{"compound": "Ga vacancy near the Al2O3/Ga-terminated GaAs(001) interface", "system": "0.8 Å into the GaAs from interface 1, the upper cation-terminated (001) face of GaAs against Al2O3, site bonded to 2 As + 2 O", "method": "TASK", "remark": "one site in one model; includes a wider rearrangement of the stack; not converged with the cell's size; the same calculation in HSE06 missed its lab check", "effective correlation energy U (charge 0) [eV]": -0.17}
{"compound": "N_O in the vicinity of the SiO2/Si3N4 heterointerface", "system": "site in the amorphous SiO2 film, 5.2 Å off interface 2, CN = 2 (Si)", "method": "TASK", "remark": "one site in one model; not converged with the cell's size; the same calculation in HSE06 missed its lab check", "effective correlation energy U (charge 0) [eV]": 1.98}
{"compound": "interstitial O near the interface of amorphous ZrO2 on amorphous Al2O3", "system": "5.3 Å into the amorphous ZrO2 from interface 1, bonded to 1 O + 2 Zr at charge +2, bonded to 3 Zr at charge -2", "method": "TASK", "remark": "one site in one model; the defect moves or rebonds away from this site; the same calculation in HSE06 missed its lab check", "effective correlation energy U (charge +1) [eV]": 0.62}
{"compound": "O interstitial in low-density amorphous InGaZnO4 (5.53 g/cm³)", "system": "at a site where it rests at charge 0 as a peroxide ion, with O bonded to Zn at 2.06 Å, Ga at 2.28 Å, In at 2.38 Å, and O bonded to Zn at 2.01 Å, In at 2.19 Å", "method": "HSE", "remark": "a learned potential made the glass; not checked against measurements, and a related check on crystals missed; a single hole may be bound too weakly; one site in one model", "effective correlation energy U [eV]": -0.10}